crystal; case; method; closest antimony–oxygen distance, charge state +1 [angstrom]; distance of the Sb atom from the lattice site, charge +1 [angstrom]; closest antimony–oxygen distance, charge state 0 [angstrom]; distance of the Sb atom from the lattice site, charge 0 [angstrom]
cubic SrTiO₃; Sb at the Ti position (SbTi); DD-RSH-CAM; 1.95; 0.00; 1.94; 0.01